First-principles data

1. Mg1 Pb2 Te4 Zn1 (#6): DSH calculated smallest valence-to-conduction band gap at the same k-point 2.518 eV
2. BiSb3P4O4 (P1): B3PW91 calculated smallest valence-to-conduction band gap at the same k-point 1.477 eV
3. B6 P5 Sb1 (#8): DFT-HSE06 calculated smallest valence-to-conduction band gap at the same k-point 1.370 eV
4. Sb1 Se2 (#12): DD-RSH-CAM calculated smallest valence-to-conduction band gap at the same k-point 1.195 eV
5. Ag2 S3 Ti1 (#36), at the lattice parameters of Ag2GeS3: Hartree-Fock calculated smallest valence-to-conduction band gap at the same k-point 8.108 eV
6. Hf1 Pt2 S2 Se4 (#156): OFR2 calculated smallest valence-to-conduction band gap at the same k-point 1.013 eV
7. C10H6Te2 (#2): HSE06+D3 calculated smallest valence-to-conduction band gap at the same k-point 2.913 eV, m_h* (harmonic average over directions) 2.135 mₑ
8. Yb2O2S (ytterbium oxysulfide) (#164), 3 GPa: r²SCAN+rVV10 (remark: 4f levels left out) calculated smallest valence-to-conduction band gap at the same k-point 3.649 eV